monoclinic Na3PmSe6Tb2 in C2/m by r2SCAN+rVV10 shifted to the HSE06 gap => long-wavelength index of refraction 2.38, high-frequency dielectric constant ε_∞ 5.68, refractive index at a wavelength of 589 nm 2.55, birefringence in the long-wavelength limit 0.137, Δn(589 nm) 0.186, ν_d 10
Sr2BiGaO5 in Cmc21 by r2SCAN shifted to the HSE06 gap => long-wavelength index of refraction 2.07, high-frequency dielectric constant ε_∞ 4.28, refractive index at a wavelength of 589 nm 2.14, birefringence in the long-wavelength limit 0.075, Δn(589 nm) 0.075, ν_d 18
tetragonal Br4K10O3 in I4/mmm by r2SCAN+rVV10 shifted to the HSE06 gap => long-wavelength index of refraction 1.63, high-frequency dielectric constant ε_∞ 2.66, refractive index at a wavelength of 589 nm 1.70, birefringence in the long-wavelength limit 0.010, Δn(589 nm) 0.001, direct absorption edge (α = 1 μm⁻¹) 2.31 eV
cubic F6MgRb2Sn in Fm-3m by r2SCAN shifted to the HSE06 gap => long-wavelength index of refraction 1.60, high-frequency dielectric constant ε_∞ 2.55, refractive index at a wavelength of 589 nm 1.62, ν_d 33, direct absorption edge (α = 1 μm⁻¹) 5.60 eV, theoretical blueshift of the absorption onset from the bandgap 0.16 eV